compound	space group	case	theory	remark	result
Y₅ZrSb₆	C2/m	neutral Zr on the Y site (ZrY) (site 2 of 3), 36-site supercell	r2SCAN meta-GGA	-	mean radial displacement of the defect's first coordination shell (positive outward) -0.081 Å; max. displacement of host atoms 0.089 Å
MoPt₄	I4/m	-	HISS	-	calculated band gap 0.0 eV
TiCo	Cmcm	-	r2SCAN meta-GGA	-	DOS within ~0.4 eV of EF 0.592 states/eV per atom
LaCoIn₅	P4/mmm	Pd substituting for Co (PdCo), 1/4 substitution	optB86b-vdW	doubtful: it includes the strain energy of another functional's geometry	ΔE_sub -1.2 eV
3R-MoS₂	R3m	Rh substituting for Mo (RhMo), 14.3% Rh doping	PBEsol+DMFT	-	highest long-lived on-site d-electron moment in the paramagnetic (PM) phase 0.159 μB; largest instantaneous d-electron local moment 1.742 μB
Sc3Pt2Al	C2/m	Ga substituting for Al, 1 in 6	SG4	doubtful: it includes the strain energy of another functional's geometry	ΔE_sub -0.3 eV
rock-salt YS	Fm-3m	Se substituting for S, 25% Se	r2SCAN meta-GGA	-	DOS within ~0.4 eV of EF 0.437 states/eV per atom
ordered Ga₀.₆₂₅Al₀.₃₇₅Sb	Amm2	Pb substituting for Al (PbAl) (site 2 of 2), 1/6 substitution	vdW-DF-cx	-	calculated gap between the highest occupied and lowest unoccupied levels 0.000 eV